DFT results

Formula & Space group & Functional & Sn 5s electron count per atom (filled states) & Centre of gravity of the occupied Sn 5s states with respect to the Fermi energy [eV] & Sn 5p electron count per atom (filled states) & Sb 5s electron count per atom (filled states) & Centre of gravity of the occupied Sb 5s states with respect to the Fermi energy [eV] & Sb 5p electron count per atom (filled states) \\
\hline
orthorhombic Sr2SnSbS5 & No. 36 & r²SCAN+rVV10 & 1.4 & -8.35 & 2.0 & 1.9 & -9.31 & 2.4 \\